First-principles data

Compound & Case & Functional & Remark & Result \\
\hline
an extra He atom in amorphous Ti42Si8N50 & mean over cells, without zero-point energy & RPBE on rescaled r²SCAN geometries & not checked against measurements; a cell of the glass isn't fully settled; the settled glass's own saddles weren't calculated, which makes the barrier unsure; a most stable site has a host atom moved to another place, and a lower one may have been missed; for H in metallic glasses such barriers are mostly above the measured ones; a learned potential made the glass & activation energy for diffusion Q_d 2.11 eV \\
one bismuth atom adsorbed on the bare (001) face of β-phase Mo2N & - & transition-state theory on r²SCAN+rVV10 with rev-vdW-DF2's prefactor & this method missed its lab check on barriers; the slab's magnetism may be an artefact & hop frequency per pathway in the easiest direction at 25 °C 1.9e-14 s⁻¹; hop frequency per pathway in the easiest direction at 100 °C 3.5e-09 s⁻¹; hop frequency per pathway in the easiest direction at 250 °C 0.0035 s⁻¹; hop frequency per pathway in the easiest direction at 400 °C 7.4 s⁻¹ \\
amorphous phase of In-Ga-Zn-O with 1:3:6 cation stoichiometry & random atom, defect-free & r²SCAN ΔSCF & not checked against measurements; a learned potential made the glass & site-averaged O 1s CLS (64 sites, site BE minus mean O BE in the defect-free film) -0.04 eV; E_b(O 1s, lowest of 64 sites) − E_b(O 1s, defect-free film mean) -1.23 eV; shift in O 1s core-electron binding energy (ΔCEBE) from the O average of the film without defects, maximum of 64 sites 1.30 eV; 1σ spread of the O 1s core-level binding-energy shift over 64 sites 0.45 eV; O 1s core-level shift (CLS) from the mean O 1s binding energy of the defect-free film, averaged over the 8 sites with 2 Ga and 1 Zn nearest neighbours 0.41 eV; O 1s core-level shift (CLS) from the mean O 1s binding energy of the defect-free film, averaged over the 3 sites with 2 Ga and 2 Zn nearest neighbours 0.66 eV \\
Si32C16O48H32 model of organosilicate glass (SiCOH) in which one bridge in four is CH2 & reaction Si-C + HBr → Si-Br + H-C of one molecule with one Si-C bond, at one 1.85 Å bond picked as typical, with the attacked Si bonded to 2 O and 2 C, and the leaving C to 2 H and 2 Si at angles of 110°, 110° and 111° to the bond, before the molecule comes & r²SCAN+rVV10 & the glass is a bond-switching model & Bader atomic charge Q of the attacked silicon centre 3.03 e; net atomic charge of the leaving C from Bader analysis -1.45 e \\
amorphous In-Ga-Zn oxide (In:Ga:Zn = 1:4:1) & O atom (bonded to 1 In, 1 Ga and 1 Zn; 2.69 Å from the defect) at interstitial H (charge -1; as H on metal; nearest metals Ga at 1.8 Å, In at 1.9 Å, Ga at 2.8 Å, Ga at 3.0 Å and Zn at 3.2 Å) & r²SCAN & such values missed their lab check; a learned potential made the glass; usually not the lowest form at this charge & C_Q (e²qQ/h) of ¹⁷O 2.70 MHz; η_Q 0.18 \\
Mg1 O1 & cobalt in an interstitial position, in the lowest form on its migration path & r²SCAN & a rival form or path lies close; not checked against measurements & relaxation volume in charge state +1 with the Fermi level at the valence band maximum 22.7 Å³; defect relaxation volume in charge state +1 at E_F = E_CBM 32.5 Å³ \\
amorphous phase of In-Ga-Zn-O with 1:3:2 cation stoichiometry & In atom (bonded to 5 O; 3.13 Å from the defect) at an O vacancy (charge 0; the missing O was bonded to 2 In and 2 Zn; nearest metals Zn at 1.4 Å, In at 1.8 Å, Zn at 2.3 Å, In at 3.1 Å and Zn at 3.2 Å) & LAK on r²SCAN geometries & such values missed their lab check, which had only other elements; a learned potential made the glass; the sign means little, as η is near 1 & ¹¹⁵In quadrupolar coupling constant C_Q 232 MHz \\
Ga1 N1 & complex of substitutional fluorine on the nitrogen site and substitutional iron on the gallium site, charge +1, spin 2, about Cs symmetry, nucleus: Ga with 4 N at 1.91 to 1.95 Å, 3.31 Å from the atom with the most spin & r²SCAN on HSE06 geometries & - & ⁶⁹Ga quadrupolar coupling constant C_Q -8.57 MHz; Voronoi spin population of the atom 0.010 electrons \\
Zn on Hf's site near the interface of amorphous HfO2 on amorphous InGa3Zn2O8 & 0.1 Å into the amorphous InGa3Zn2O8 from interface 1, at a site bonded to 6 O & HSE & one site in one model; a metastable level; includes a wider rearrangement of the stack; not converged with the cell's size; this method missed its lab check; includes rebonding & ΔQ between the relaxed geometries of charge states 0 and -1 14.7 amu^½ Å \\
monoclinic ZrO2 & complex of substitutional silicon on the zirconium site and an oxygen self-interstitial, charge -1, spin 1/2, about C1 symmetry, nucleus: O with 4 Zr at 2.15 to 2.26 Å and 1 O at 2.37 Å, 3.95 Å from the atom with the most spin & HSE & this charge is never the stable one & smallest-magnitude principal value of the ¹⁷O hyperfine tensor -2.25 MHz; intermediate-magnitude principal value of the ¹⁷O hyperfine tensor -2.45 MHz; ¹⁷O A-tensor eigenvalue of largest magnitude -10.3 MHz; core-polarisation term of the isotropic ¹⁷O HFCC 1.97 MHz \\
OH-covered a-InGaZnO4 with 6.9 OH nm⁻² & reaction O-HfCl3* + H2O → O-HfCl2(OH)* + HCl (co-reactant's ligand exchange; following O-H* + HfCl4 → O-HfCl3* + HCl; the grafted Hf is bonded to one O and one OH of the surface), 1.16 nm² cell & ωB97M-V//r²SCAN+rVV10 & not checked against measurements; one patch of a glass that a learned potential made; other bonds change too; the reference surface relaxed to a lower form & adsorption energy of the reactant before it reacts (negative values mean binding) -1.36 eV; reaction energy from separated reactants to separated products 0.18 eV; pre-desorption reaction energy, from separated reactants to adsorbed products -0.30 eV; desorption energy of the gaseous product 0.48 eV \\
the first intermediate in the aqueous oxidation of the Si-Si bond of SiF3-SiH2PH2 (a cluster model of phosphorus-doped silicon) by H2O2 & 3 further explicit waters, etchant at 1 mol/L, multistep oxidation; at this point: adduct & ωB97M-V/SMD//B3LYP-D4 & - & Wiberg bond index of the Si–Si bond to the leaving group 0.89; IAO charge on the central Si atom 1.64 e; IAO partial charge of the leaving silicon atom 0.30 e; Si–O Wiberg index for the newly created bond 0.33 \\
isolated neutral Lu–Ta atom pair & lowest electronic state found, head-on collision, by centre-of-mass energy & scalar-relativistic PBE0 & not checked against measurements & distance of closest approach r_0 at E = 300 eV 0.968 Å; distance of closest approach r_0 at E = 1000 eV 0.747 Å; distance of closest approach r_0 at E = 3000 eV 0.570 Å \\
substrate-free Hf0.5Zr0.5O2 film 6 cation layers thick, cut parallel to the (101) plane of the tetragonal P42/nmc crystal & indexed on a 3.6 × 3.6 × 5.2 Å cell, Hf and Zr in alternate planes, with 2 H2O taken up on each face, doped with 2 N for O and 1 O vacancy per 45 Å² cell, dopants in the middle layers & r²SCAN on r²SCAN+rVV10 geometries & not checked against measurements & reaction energy for N doping by NH3 with H2O given off 2.697 eV per N \\
diffusion of the pair of substitutional Ag and a vacancy on Ni sites in bulk CsCl-type NiAl & - & GGA-PBEsol & not checked against measurements & barrier to migration 2.59 eV \\
amorphous phase of In-Ga-Zn-O with 1:2:1 cation stoichiometry & Ga atom (bonded to 4 O; 2.70 Å from the defect) at interstitial H (charge +1; as a hydroxyl; nearest metals Ga at 2.4 Å, Ga at 2.5 Å, In at 2.6 Å, Ga at 2.7 Å and In at 3.0 Å) & r²SCAN & not checked against measurements; a learned potential made the glass; without the cell's charged background, about 0.2 eV higher per unit of positive charge; with the core hole its sign may differ & Ga 1s binding energy shift without final-state effects, relative to the Ga average in the defect-free film 0.03 eV; initial-state chemical shift of the Ga 1s XPS binding energy from the same atom's defect-free value 0.10 eV \\
a rearranged form of fluorinated hexagonal La2O3(0001), with F, after adsorbing 6.7 HF per nm² & 1.20 nm² cell & r²SCAN+rVV10 & a rebuilt layer, which a real surface needn't reach & change in vacuum level on surface modification, aligned to the potential in the slab interior -0.07 eV \\
substrate-free SnO2 film (tetragonal rutile, P42/mnm) with (100) orientation and 6 layers of cations & 2×1 cell, with 3 HF taken up on each face per 30 Å² cell & r²SCAN on r²SCAN+rVV10 geometries & not checked against measurements & γ_surf (mean of both faces, relative to the crystal and free HF at 0 K) -0.81 J m⁻²; energy with respect to bulk rutile (P42/mnm) and gas-phase HF at 0 K -257.0 meV per cation; mean HF uptake energy per molecule, relative to the adsorbate-free film (negative if downhill) -1.432 eV \\
amorphous ternary oxide containing gallium and zinc in a mole ratio of 5 to 1 & Zn atom (with a share of the trapped electrons; neighbours O at 2.02, 2.02 and 2.03 Å; nearest metal Ga at 2.43 Å; 2.66 Å from the defect) at interstitial H (charge -1; as a hydroxyl; nearest metals Ga at 2.3 Å, Ga at 2.4 Å, Ga at 2.6 Å, Zn at 2.7 Å and Ga at 3.1 Å) & r²SCAN & a learned potential made the glass; metals trap two of the electrons & n_s(defect) − n_s(no defect) within the same atom's sphere 0.10 \\
W(CO)6 adsorbed on the hydroxylated (0001) surface of wurtzite ZnO with 5.6 bridging OH per nm² & coverage 0.92 per nm², intact & r²SCAN+rVV10 & the slab has an unscreened polarization field; a bond of the surface opens & sum of the net atomic Bader charges over the adsorbate -0.29 e; shift in the local vacuum level above the surface upon adsorption 2.27 eV \\
Mg_i in amorphous W50Si20N30 & relaxed from the largest voids, mean over sites & r²SCAN & a learned potential made the glass & net Bader charge on Mg in the relaxed resting position 1.66 e; atoms-in-molecules (AIM) volume of Mg at its stable site 4.9 Å³; magnetic moment on Mg at its relaxed site 0 Bohr magnetons; d_min(Mg–X) at rest, X = any neighbouring atom 2.13 Å \\
the reaction Ir(EtCp)(chd)* + O* → Ir(chd)* + cyclo[C(CH2CH3)(O)CHCHCHCH]* on Ir(211) precovered with 7.7 O per nm² & 1.82 nm² cell, chd: 1,3-cyclohexadiene & harmonic transition-state theory on rev-vdW-DF2 & this method missed its lab check on clean surfaces' barriers; an adsorbate's ring lies on the surface, and has nearly left its metal; the path may rise further; only an estimate, as no saddle converged; may be too fast, as any rise to the separated fragments isn't counted & log10 of the forward rate constant in s⁻¹ at 200 °C, per site at unit coverages -13.5; log10 of the forward rate constant in s⁻¹ at 300 °C, per site at unit coverages -8.5; log10 of the forward rate constant in s⁻¹ at 400 °C, per site at unit coverages -5.0 \\
the first transition state in the aqueous cleavage of the Si-Cl bond of Si(SiH3)3-Cl (a cluster model of silicon after a halogen's etch) by HF & 2 further explicit waters, etchant at 1 mol/L, associative path; at this point: Si-F forms and H transfer & B3LYP-D4/C-PCM & - & length of the Si–Cl bond to the leaving group 2.263 Å; magnitude of the imaginary frequency ν‡ 213 cm^-1; Si···F distance for the bond being formed 2.255 Å; angle between the forming bond and the leaving-group bond 179 deg \\
reaction SiH3N(CH3)2* → N(CH3)2* + SiH3* on Si-terminated IrSi(011) (axes b < a < c) precovered with 5.1 F per nm² & 1.57 nm² cell & RPBE//rev-vdW-DF2 & it may split as it lands; the surface itself rearranges; only an estimate, as no saddle converged & transition-state energy relative to the adsorbed reactant 1.32 eV \\